Computed values

We ran HSE06 ΔSCF on a Si atom (bonded to 3 O at 1.61 to 1.66 Å and 1 Si at 2.48 Å; 1.3 Å from the defect's centre; 4.0 Å into the amorphous SiO2 from the interface at the C face (000-1) of 4H-SiC) at an O vacancy (charge 0; 4.3 Å into the amorphous SiO2 from the interface at the C face (000-1) of 4H-SiC) in a stack of SiO2 (nitrided) on SiC (4H polytype, polar planes) (remark: atoms' shifts narrowly missed their lab check; one small model of the interface; the frozen core made Si's shifts 12% too large in test molecules) and found that its Si 2p core-level shift relative to the same atom in the defect-free structure is -0.59 eV.